| formula | theory | reaction energy of the hop [eV] | activation barrier Ea for the diffusion jump [eV] |
|---|---|---|---|
| boron diffusion via Si⁰-Si³⁺-O in the rough Si(001)/SiO2 interface model (entry 61, d(Si-Si) = 2.32 Å, ∠Si-O-Si = 171°) | DFT-HSE06 | -0.122 | 0.955 |
| O hopping along O-Si⁴⁺-O in amorphous SiO2, model G (around 75: Si-O-Si 133° and 170°) | PET-MAD (a learned potential) | -0.301 | 1.85 |
| Si diffusion at the SiO2/Si(001) interface via the NH–Si⁴⁺–O path with NH replacing one O (model A, around 28, ∠Si–O–Si = 148° and 148°) | DFT-HSE06 | -0.563 | 0.724 |
| palladium atom migrating along Si(III)-Si(III)-O at the interface of (001)-oriented silicon with SiO2 (model B, entry no. 1, Si-Si distance of 2.26 Å and Si-O-Si angle of 123 degrees) at a strain of -0.5 percent | PET-MAD (a learned potential) | 2.26 | 2.29 |
| Li migration in the +1 charge state along O-Si⁴⁺-O at the Si(001)/SiO2 interface under +1.0% strain (model B, around site 30, Si-O-Si angles 153° and 157°) | HSE06 (CP2K, on relaxed structures) | -0.153 | 0.298 |
| O hopping along NH(for O)-Si⁴⁺-CH2(for O) in amorphous SiO2, model D (around 18: Si-O-Si 116° and 148°) | r2SCAN (VASP, relaxed, test path: True) | -1.27 | 3.42 |
| beryllium diffusion via Si⁰–Si²⁺–O at the +8.0% strained Si(001)/SiO2 interface (model A, entry 20, d(Si–Si) = 2.36 Å, ∠Si–O–Si = 139°) for charge q = +1 | PET-MAD (a learned potential) | -1.28 | 1.51 |
| Pt hopping along Si⁴⁺-O-Si⁴⁺ in amorphous SiO2, model A (across 6: Si-O-Si 126°) | HSE06 (CP2K, on relaxed structures) | 0.504 | 0.992 |
| oxygen diffusion via Si⁰–Si²⁺–SiH2, with SiH2 on one O site, in thick SiO2/Si(001) interface model F (entry 52: d(Si–Si) = 2.33 Å, ∠Si–O–Si = 155°) at strain ε = -3.0% | PET-MAD (a learned potential) | -0.454 | 1.57 |
| O-Sc-O migration pathway of Ga at the Si(110)–SiO2 boundary with Sc in place of Si⁴⁺ (structural model C, 156° and 147° Si-O-Si angles around site 30) | PET-MAD (a learned potential) | 0.0482 | 1.85 |
| P migration along C–O–Si⁴⁺ (C replacing Si³⁺) at the Si(110)/SiO2 interface under +2.2% strain (model A, across bridge 19, Si–O–Si angle 143°) | PET-MAD (a learned potential) | 1.12 | 1.90 |
| germanium diffusing via Si⁰–Si³⁺–O at the SiO2/Si(110) interface (model A, entry 1, Si–Si bond length 2.33 Å, Si–O–Si bond angle 125°) | PET-MAD (a learned potential) | -0.146 | 0.21 |